Simulation summary

Compound, Space group, Theory, Result
TiCuSi, #62, DFT (r2SCAN), colour CIELAB (L*) 75; colour CIELAB (a*) 0.00; colour CIELAB (b*) 4; colour CIELAB (C*) 4
AgRuCl₆, #148, DFT (r2SCAN), distance to the next valence band of its spin 0.00 eV
La2Pt3AuSb4, P-4m2, DFT (r2SCAN), "electrons per atom (filled shells, Au 5d) 9.6; band centre from the Fermi level (filled shells, Au 5d) -5.38 eV; electrons per atom (filled shells, Sb 5s) 1.6; band centre from the Fermi level (filled shells, Sb 5s) -10.17 eV; electrons per atom (filled shells, Sb 5p) 3.4; band centre from the Fermi level (filled shells, Sb 5p) -4.14 eV"
TaFe₄, #87, DFT (r2SCAN), log moment slope with log volume 0.98; hydrostatic bulk modulus 180 GPa